Compound & System & Theory & Remark & Result \\
\hline
CCHCHCHCC adsorbed on the Al/Ru termination of RuAl(110) & - & rev-vdW-DF2 & - & net adsorbate charge (Bader partitioning of the electron density) -1.31 e; adsorbate-induced work function change, one adsorbate per 1.01 nm² -0.50 eV; maximum harmonic vibrational wavenumber of the adsorbate 3088 cm^-1 \\
MoCl$_4$* on Si-terminated Mo$_3$Si(110) precovered by CH$_3$* at 7.4 nm⁻² & A = 1.35 nm² & rev-vdW-DF2 & the layer has a lower arrangement that the search missed & net adsorbate charge (Bader partitioning of the electron density) -0.12 e; change in surface work function after adsorption 0.45 eV; maximum harmonic vibrational wavenumber of the adsorbate 411 cm^-1 \\
Si3H8 adsorbed on Si-terminated IrSi(011) (axes b < a < c) precovered with 2.5 CH2CHCH2 per nm² & A = 1.57 nm² & rev-vdW-DF2 & it may split as it lands & net adsorbate charge (Bader partitioning of the electron density) -0.01 e; change in surface work function after adsorption 0.10 eV; maximum harmonic vibrational wavenumber of the adsorbate 2154 cm^-1 \\
Al(CH3CH(CH2)CH3)(dmap) adsorbed on Al/Cu-terminated η2-CuAl(001) (axes b < c < a) & dmap: 1-dimethylamino-2-propoxide & rev-vdW-DF2 & - & net adsorbate charge (Bader partitioning of the electron density) -0.54 e; adsorbate-induced work function change, one adsorbate per 1.48 nm² -1.21 eV; maximum harmonic vibrational wavenumber of the adsorbate 3057 cm^-1 \\
CH adsorbed on Al/Co-terminated CoAl(110) precovered with 4.4 AlCl per nm² & 0.91 nm² cell & rev-vdW-DF2 & - & net adsorbate charge (Bader partitioning of the electron density) -0.85 e; change in surface work function after adsorption -0.14 eV; maximum harmonic vibrational wavenumber of the adsorbate 2973 cm^-1 \\
EtOH adsorbed on GaN(10-10), with one NH2 on each top Ga and one H on each top N & coverage 1.01 per nm², intact & r2SCAN+rVV10 & - & Bader net charge on the adsorbed molecule or its fragments -0.07 e; adsorption-induced vacuum level shift -0.08 eV \\
Cl adatom on Al/Ni-terminated NiAl(110) with 3.2 CH$_3$CH(CH$_2$)CH$_3$ per nm² preadsorbed & A = 0.94 nm² & rev-vdW-DF2 & - & net adsorbate charge (Bader partitioning of the electron density) -0.74 e; change in surface work function after adsorption 0.02 eV; maximum harmonic vibrational wavenumber of the adsorbate 226 cm^-1 \\
HBr adsorbed on fluorinated anatase TiO$_2$(001) with 4.7 terminal F per nm² & not dissociated, surface concentration 0.78E14 cm-2 & r2SCAN+rVV10 & the real surface's reconstruction is left out & Bader net charge on the adsorbed molecule or its fragments 0.09 e; adsorption-induced vacuum level shift -0.42 eV \\
CH$_2$CH$_2$OH adsorbed on Ru(0001) with a precoverage of 5.9 CH$_3$ nm⁻² & A = 1.02 nm² & rev-vdW-DF2 & - & net adsorbate charge (Bader partitioning of the electron density) -0.28 e; change in surface work function after adsorption -0.01 eV; maximum harmonic vibrational wavenumber of the adsorbate 3508 cm^-1 \\
NH$_2$ adsorbate on Ir(111) predosed with 1.9 hfac per square nanometre & 1.61 nm² cell, hfac: hexafluoroacetylacetonate & rev-vdW-DF2 & the layer rearranges into a higher form than its reference, and a lower one may exist & net adsorbate charge (Bader partitioning of the electron density) -0.11 e; change in surface work function after adsorption -0.14 eV; maximum harmonic vibrational wavenumber of the adsorbate 3335 cm^-1 \\
SiCl$_4$_ad on the Si termination of tetragonal MoSi$_2$(112) already bearing I adatoms at an areal density of 5.6 nm⁻² & A = 1.24 nm² & rev-vdW-DF2 & the surface itself rearranges & net adsorbate charge (Bader partitioning of the electron density) -0.02 e; change in surface work function after adsorption -0.01 eV; maximum harmonic vibrational wavenumber of the adsorbate 593 cm^-1 \\
NH2 adsorbed on Mo(110) precovered with 2.3 acac per nm² & 1.75 nm² cell, acac: acetylacetonate & rev-vdW-DF2 & the layer rearranges into a lower form than its reference & net adsorbate charge (Bader partitioning of the electron density) -0.52 e; change in surface work function after adsorption -0.12 eV; maximum harmonic vibrational wavenumber of the adsorbate 3410 cm^-1 \\